- Sr5NbN5 in Pbcm: AMSET (on r²SCAN's bands) mobility of electrons in the photodiode 55.9 cm²/(V s), mobility of holes in the photodiode 1.6 cm²/(V s)
- K3NbO8 in I-42m: Miller's rule for second-harmonic generation (r²SCAN's χ⁽²⁾, scaled to HSE06's gap) phase-matched effective d at 1064 nm in the best direction 0.00 pm/V
- AsInTeZn in R3m, temperature: 600, carriers: holes, doping: 19: r²SCAN mobility of holes at 600 K by AMSET along the second-best axis 55 cm²/(V s), share of polar phonons in the pure crystal's scattering of holes at 600 K 92 %, rate at which polar phonons scatter holes in the pure crystal at 600 K 57.4 per ps, mobility with 10¹⁹ holes per cm³ at 600 K by AMSET 44 cm²/(V s), conductivity with 10¹⁹ holes per cm³ at 600 K by AMSET 71 S/cm, peak power factor with holes at 600 K by AMSET along the best axis 20.8 μW/(cm K²)
- Ca2Nb2O7 in P-1: HSE calculated least direct gap 5.77 eV
- BaCr2O8Rb2 in R-3m: r²SCAN+U net moment 0.0 μB/atom
- Ni2Sc7Te2 in Imm2: r²SCAN+rVV10 (remark: the magnetic order is undecided) net moment 0.1 μB/atom
- As2CaO6 in P-31m: r²SCAN+rVV10 shear modulus 75 GPa, Young's modulus 190 GPa
- AlC2Hf4 in Cmcm: phonons alone in r²SCAN, at 300 K mean free path of electrons at 300 K in r2SCAN 5.8 nm
- Ca3O4Sr in R-3m: r²SCAN, quasi-harmonic to first order mean linear thermal expansion at 300 K by r2SCAN 12.41 10⁻⁶/K, mean linear thermal expansion from 300 to 1000 K by r2SCAN 13.7 10⁻⁶/K, mean Grüneisen parameter at 300 K by r2SCAN 1.64, thermal pressure coefficient at 300 K by r2SCAN 3.97 MPa/K
- AsInSe in C2/m: HSE06 with spin-orbit coupling band gap by HSE06 with spin-orbit coupling 0.00 eV, inversion energy by HSE06 (negative if inverted) 0.77 eV, topological band gap by HSE06 0.00 eV
- Mg2CdS3 in Cmc21: r²SCAN+rVV10 static permittivity 7
- AsIn3Se6 in P-1: derived from AMSET without the carriers' screening of phonons (r²SCAN's bands fitted to HSE06's, with spin-orbit coupling), and from the phonons' Boltzmann equation (r²SCAN+rVV10) peak figure of merit with electrons at 600 K for the lattice scaled from 300 K 0.537